DFT results

In3GaAs3Sb (Pmm2), on the lattice of In3GaP3Sb; r²SCAN; avg. NN distance rNN 2.522 Å; average of the 4 shortest interatomic distances from the As site 2.536 Å
AlV2 (No. 63); r²SCAN; cell length a 4.250 Å; lattice parameter b 9.386 Å; cell parameter along the c axis 4.161 Å; crystallographic density Dx 5.156 g/cm³; avg. NN distance rNN 2.556 Å; minimum first-shell coordination distance d_min of V 2.538 Å
CuSc2Zr2 (No. 139), using the Sc2Zr2Ag cell parameters; GGA-PBEsol; phonon-limited basal-plane resistivity at 300 K 82.19 μΩ cm; c-axis resistivity due to electron-phonon scattering at 300 K 151.8 μΩ cm; total EPC strength λ 1.145; mean free path le of conduction electrons at 300 K 1.525 nm
thionyl fluoride (No. 1); rVV10 (remark: doubtful); cell length a 3.969 Å; lattice parameter b 4.515 Å; cell parameter along the c axis 4.582 Å
calcium hexafluorozirconate (No. 67); HSE; computed bandgap energy 8.6 eV
CoFe2Ni2Pt (No. 99), biaxially strained by -2.4% in the (110) plane; mTASK; N(E) within ~0.2 eV of EF 0.748 states/eV per atom; spin polarization near EF -65.79 %; maximum local spin moment 3.215 μ_B
CuHfRuSi2 (No. 119), biaxially strained by +1.5% in the (001) plane; MACE-MPA-0 (machine-learned potential); V/N 15 Å³/atom
ordered Si2.5Ge0.5C2 (No. 82); GGA-PBEsol; computed minimum direct energy gap 0.922 eV
Mg3Y6Al2In (Immm); GGA-PBEsol; computed bandgap energy 0.0 eV
Ba2Li2S5Zr (No. 12), biaxially strained by -0.5% in the (001) plane; GW (G0W0 from r2SCAN); computed bandgap energy 2.3 eV
ordered Ga0.75Al0.25P0.25As0.75 (No. 38), biaxially strained by -0.75% in the (001) plane; LAK; strain energy 0.989 meV atom⁻¹; average in-plane stress (tensile positive) -1.076 GPa
Ag3Te8Y3Zr (No. 166); GGA-PBEsol; E_f -0.8 eV per atom